DFT results

DFT (PBEsol) predicts that InGaAlBSb₄ in P222 has a GH of 30.70 GPa, a Hill-averaged Young's modulus of 78.16 GPa, a highest phonon frequency at q = 0 for the cell used in the calculation of 466.7 cm^-1, an enthalpy of mixing ΔH_mix from the P4̄2m end members Ga₂AlBSb₄ and In₂AlBSb₄ of 8.399 meV/atom, a Hill-averaged Poisson ratio of 0.273 and a Vickers hardness (empirical model) of 4.636 GPa.

PET-OMAD-S+D3(BJ) (machine-learned potential) gives YAlWO₆ in P312 a GH of 77.66 GPa, a Hill-averaged Young's modulus of 201.5 GPa, a C11 of 314.5 GPa, a C12 of 135.1 GPa, a C13 of 109.0 GPa and a C33 of 202.3 GPa.

MACE-MPA-0 (machine-learned potential) gives Ca₂Co₃Cu in R3̄m a GH of 35.45 GPa, a Hill-averaged Young's modulus of 93.03 GPa, a C11 of 144.3 GPa, a C12 of 73.01 GPa, a C13 of 48.10 GPa and a C33 of 123.7 GPa.

SevenNet-0 (machine-learned potential) predicts that Hf₄PdCu in P4/mmm has a GH of 24.22 GPa, a Hill-averaged Young's modulus of 68.40 GPa, a C11 of 164.8 GPa, a C12 of 118.2 GPa, a C13 of 111.6 GPa and a C33 of 157.5 GPa.

PET-MAD-S 1.6 (machine-learned potential) predicts that Li₂SnO₃ (lithium metastannate) in Cmc2₁ has a GH of 32.45 GPa, a Hill-averaged Young's modulus of 83.17 GPa, a Hill-averaged Poisson ratio of 0.282, a longitudinal wave velocity of the polycrystalline aggregate of 5.050 km/s, a vt (polycrystal) of 2.784 km/s and a θD from elastic constants of 404.2 K.

PET-OMat-S (machine-learned potential) gives In₂NiCu in P4/mmm a GH of 23.50 GPa, a Hill-averaged Young's modulus of 65.12 GPa, a C11 of 111.9 GPa, a C12 of 87.11 GPa, a C13 of 86.75 GPa and a C33 of 109.3 GPa.

MACE-MPA-0 (machine-learned potential) gives Zn₄Ag₄Ge in I4/mmm a GH of 15.94 GPa, a Hill-averaged Young's modulus of 44.60 GPa, a C11 of 101.2 GPa, a C12 of 56.41 GPa, a C13 of 63.62 GPa and a C33 of 91.52 GPa.

DFT (PBEsol) gives Mn2OSe in I-42d (remark: not the ground state) a GH of 16.58 GPa, a Hill-averaged Young's modulus of 45.03 GPa, a C11 of 62.13 GPa, a C12 of 44.87 GPa, a C13 of 48.94 GPa and a C33 of 70.39 GPa.

PET-OMat-S (machine-learned potential) predicts that Cs₄BeSb₂ in R3̄m has a GH of 4.42 GPa, a Hill-averaged Young's modulus of 11.56 GPa, a C11 of 17.05 GPa, a C12 of 7.56 GPa, a C13 of 4.40 GPa and a C33 of 24.28 GPa.

vdW-DF-cx predicts that Ca₂PtO₄ in Pbam has a GH of 62.01 GPa, a Hill-averaged Young's modulus of 160.0 GPa, a Hill-averaged Poisson ratio of 0.290, a longitudinal wave velocity of the polycrystalline aggregate of 5.707 km/s and a vt (polycrystal) of 3.105 km/s.

PET-OMat-S (machine-learned potential) gives Ba2Sr2InGa3Al4 in I4mm a GH of 17.93 GPa, a Hill-averaged Young's modulus of 44.37 GPa, a highest phonon frequency at q = 0 for the cell used in the calculation of 242.4 cm^-1, an enthalpy of mixing ΔH_mix from the P4mm end members BaSrGa₂Al₂ and BaSrIn₂Al₂ of 1.144 meV/atom, a Hill-averaged Poisson ratio of 0.237 and a longitudinal wave velocity of the polycrystalline aggregate of 3.465 km/s.

DFT (PBEsol) predicts that LuRhF₆ in R3̄ has a GH of 21.20 GPa, a Hill-averaged Young's modulus of 41.25 GPa, a C11 of 36.65 GPa, a C12 of -17.11 GPa and a C13 of 13.94 GPa.

PET-OMat-S (machine-learned potential) gives SrMgNI in P6̄m2 a GH of 20.79 GPa, a Hill-averaged Young's modulus of 54.70 GPa, a C11 of 87.84 GPa, a C12 of 45.99 GPa, a C13 of 20.65 GPa and a C33 of 95.75 GPa.

PET-MAD-S 1.6 (machine-learned potential) gives YHfAs in P4/nmm a GH of 52.01 GPa, a Hill-averaged Young's modulus of 129.2 GPa, a C11 of 128.1 GPa, a C12 of 79.44 GPa, a C13 of 43.11 GPa and a C33 of 163.8 GPa.

DFT (PBEsol) gives LuNiAs in P6₃/mmc a GH of 56.15 GPa, a Hill-averaged Young's modulus of 146.4 GPa, a C11 of 240.6 GPa, a C12 of 121.9 GPa, a C13 of 80.71 GPa and a C33 of 136.2 GPa.

PET-OMAD-S (machine-learned potential) gives Mg₃HgSe₄ in P4̄3m a GH of 12.19 GPa, a Hill-averaged Young's modulus of 33.64 GPa, a highest phonon frequency at q = 0 for the cell used in the calculation of 286.8 cm^-1, an enthalpy of mixing ΔH_mix from the F4̄3m end members MgSe and HgSe of 7.842 meV/atom, a Hill-averaged Poisson ratio of 0.380 and a longitudinal wave velocity of the polycrystalline aggregate of 3.714 km/s.